Simulation summary

DFT-r2SCAN run on CoPtIrO6 (P-31c), 193Ir Mössbauer spectrum finished: quadrupole splitting (Ir) = 1.69 mm/s, field gradient Vzz (Ir) = 10.9 ×10²¹ V/m², field gradient's asymmetry (Ir) = 0.00
DFT-r2SCAN run on Zr₆IrP₂ (P6̄2m), 193Ir nuclear gamma resonance (NGR) spectrum finished: quadrupole splitting (Ir) = 5.87 mm/s, field gradient Vzz (Ir) = 38.0 ×10²¹ V/m², field gradient's asymmetry (Ir) = 0.00
r2SCAN+rVV10 run on Sr8AuP5 (I-4), 197Au Mössbauer spectrum finished: quadrupole splitting (Au) = -0.18 mm/s, field gradient Vzz (Au) = -1.71 ×10²¹ V/m², field gradient's asymmetry (Au) = 0.00
r2SCAN+rVV10 run on SrAu₂SiTe₄ (I222), 197Au nuclear gamma resonance (NGR) spectrum finished: quadrupole splitting (Au) = -3.79 mm/s, field gradient Vzz (Au) = -35.7 ×10²¹ V/m², field gradient's asymmetry (Au) = 0.08
DFT-r2SCAN run on La₃AuGa₂ (P4/mmm), 197Au nuclear gamma resonance (NGR) spectrum finished: quadrupole splitting (Au) = -0.24 mm/s, field gradient Vzz (Au) = -2.27 ×10²¹ V/m², field gradient's asymmetry (Au) = 0.00
DFT-r2SCAN run on MnPdAu₂ (P4/mmm), 197Au nuclear gamma resonance (NGR) spectrum finished: quadrupole splitting (Au) = 1.15 mm/s, field gradient Vzz (Au) = 9.42 ×10²¹ V/m², field gradient's asymmetry (Au) = 0.97
r2SCAN+rVV10 run on La₆IrS₅ (C2/m), 193Ir nuclear gamma resonance (NGR) spectrum finished: quadrupole splitting (Ir) = 0.57 mm/s, field gradient Vzz (Ir) = 3.23 ×10²¹ V/m², field gradient's asymmetry (Ir) = 0.94
DFT-r2SCAN run on VNiRhIr (Pmmm), 193Ir nuclear gamma resonance (NGR) spectrum finished: quadrupole splitting (Ir) = 1.75 mm/s, field gradient Vzz (Ir) = 11.0 ×10²¹ V/m², field gradient's asymmetry (Ir) = 0.48
DFT-r2SCAN run on NaMgIrH₄ (P2₁/m), 193Ir nuclear gamma resonance (NGR) spectrum finished: quadrupole splitting (Ir) = -2.37 mm/s, field gradient Vzz (Ir) = -15.3 ×10²¹ V/m², field gradient's asymmetry (Ir) = 0.22
DFT-r2SCAN run on Pt2AuGe4 (R-3m), 197Au Mössbauer spectrum finished: quadrupole splitting (Au) = -2.44 mm/s, field gradient Vzz (Au) = -23.0 ×10²¹ V/m², field gradient's asymmetry (Au) = 0.00
DFT-r2SCAN run on BaIr₂GaGe (I4mm), 193Ir nuclear gamma resonance (NGR) spectrum finished: quadrupole splitting (Ir) = 2.03 mm/s, field gradient Vzz (Ir) = 13.1 ×10²¹ V/m², field gradient's asymmetry (Ir) = 0.10
DFT-r2SCAN run on Hf₃Fe₂Au (P4/mmm), 197Au nuclear gamma resonance (NGR) spectrum finished: quadrupole splitting (Au) = -2.09 mm/s, field gradient Vzz (Au) = -19.7 ×10²¹ V/m², field gradient's asymmetry (Au) = 0.00
DFT-r2SCAN run on HfZrIr (Pnma), 193Ir nuclear gamma resonance (NGR) spectrum finished: quadrupole splitting (Ir) = 2.83 mm/s, field gradient Vzz (Ir) = 18.3 ×10²¹ V/m², field gradient's asymmetry (Ir) = 0.05
DFT-r2SCAN run on Sc₄AuSnN (Cmcm), 197Au nuclear gamma resonance (NGR) spectrum finished: quadrupole splitting (Au) = 4.16 mm/s, field gradient Vzz (Au) = 38.9 ×10²¹ V/m², field gradient's asymmetry (Au) = 0.23
DFT-r2SCAN run on Pt5Au (C2/m), 197Au Mössbauer spectrum finished: quadrupole splitting (Au) = -0.19 mm/s, field gradient Vzz (Au) = -1.77 ×10²¹ V/m², field gradient's asymmetry (Au) = 0.23
DFT-r2SCAN run on MnCu₃Au₃ (P6₃/m), 197Au nuclear gamma resonance (NGR) spectrum finished: quadrupole splitting (Au) = 0.63 mm/s, field gradient Vzz (Au) = 5.73 ×10²¹ V/m², field gradient's asymmetry (Au) = 0.45